Formula; Symmetry; System; Method; Remark; Result
OSG (SiCOH) with two methyl groups per three Si atoms (modeled as Si27C18O45H54); -; reaction Si-O + H2S → Si-SH + H-O of one molecule with one Si-O bond, attack at Si bearing 3 O and 1 C, leaving O attached to 2 Si with a bond angle of 134°, at one 1.64 Å bond selected for a low-energy product; transition-state theory on r2SCAN+rVV10; "not checked against measurements; the glass is a bond-switching model; may be several orders of magnitude too high; rough, as the saddle's unstable mode wasn't resolved; includes a lasting rearrangement of the glass; no tunnelling or back reaction"; log10(r/s⁻¹) for the per-bond rate r at 25 °C and an equilibrium gas pressure of 1 bar -27.4
beryllium–phosphorus neutral-atom pair in isolation; -; lowest electronic state found, classical scattering, repulsive part of the potential, P projectile on a stationary Be target, lab-frame energy; scalar-relativistic r2SCAN; not checked against measurements; "nuclear stopping cross section at 444 eV 251 eV Å²; nuclear stopping cross section at 1331 eV 359 eV Å²; nuclear stopping cross section at 4437 eV 464 eV Å²; nuclear stopping cross section at 13311 eV 451 eV Å²"
bare Si(100), with buckled dimers (p(2×2)); -; "Ta atom (in C8H24N4Ta; bonded to 4 N, and to Si of the surface) of reacted Ta(NMe2)5 (split into C6H18N3Ta (on Si) and 2 × C2H6N (on Si)), coverage 0.85 per nm²"; PBEsol ΔSCF on r2SCAN+rVV10 geometries; "not checked against measurements; other products may be lower; less sure, as electrons probably drifted into a level that the hole pulls down; less sure for a transition metal in a compound"; core-level Ta 4f7/2 binding-energy shift (relative to Ta bonded to 5 N in gaseous Ta(NMe2)5) 0.77 eV
monoclinic ZrO2; P21/c; N on O's site next to interstitial H, charge 0, at a 3-fold site of O, C1 symmetry, local vibrational mode: the highest of 2, mainly a stretch of N-H; RPBE at r2SCAN's lattice; -; harmonic frequency ω 3338 1/cm
elementary step CH2NH2* + * → CH2NH* + H* on C54-TiSi2(111) with Si termination; -; -; harmonic transition-state theory on r2SCAN+rVV10//rev-vdW-DF2; the same calculation in rev-vdW-DF2 missed its lab check on barriers; "base-10 logarithm of the forward reaction rate constant in s⁻¹ at 200 °C 3.3; base-10 logarithm of the forward reaction rate constant in s⁻¹ at 300 °C 4.9; base-10 logarithm of the forward reaction rate constant in s⁻¹ at 400 °C 6.0; log₁₀(k_−1/s⁻¹), reverse step, per site with θ = 1 for each reacting adsorbate, T = 300 °C 1.2"
vacant O site near the boundary between non-crystalline Hf0.5Zr0.5O2 and non-crystalline SiO2; -; at a depth of 2.7 Å in amorphous Hf0.5Zr0.5O2 from interface 1, with 2 Hf and 1 Zr nearest neighbors; HISS; "one site in one model; a metastable level in HSE06; includes a wider rearrangement of the stack; not converged with the cell's size; the same calculation in HSE06 missed its lab check"; thermodynamic transition level ε(+1/0) relative to the valence band maximum of amorphous Hf0.5Zr0.5O2 4.98 eV
van der Waals stack of 5 WSe2 sheets in the order AbA, BaB, AcA, BaB, AbA; -; sites labeled bottom to top, uppercase for anions and lowercase for cations; LDA; not checked against measurements; "V_2 − V_1 (mean electrostatic potential at each layer's atoms, layers numbered from the bottom) 12.1 mV; V_3 − V_2 (mean electrostatic potential at each layer's atoms, layers numbered from the bottom) -61.7 mV; V_4 − V_3 (mean electrostatic potential at each layer's atoms, layers numbered from the bottom) 61.7 mV; V_5 − V_4 (mean electrostatic potential at each layer's atoms, layers numbered from the bottom) -12.1 mV"
nitrogen–platinum neutral-atom pair in isolation; -; lowest electronic state found, relative to the separated-atom limit; scalar-relativistic PBE0; "not checked against measurements; lacks spin-orbit coupling, which matters here"; "interaction energy at a separation of 0.8 Å 141.0 eV; interaction energy at a separation of 0.9 Å 79.29 eV; interaction energy at a separation of 1 Å 44.00 eV; interaction energy at a separation of 1.1 Å 23.22 eV; interaction energy at a separation of 1.2 Å 10.82 eV; interaction energy at a separation of 1.3 Å 3.525 eV"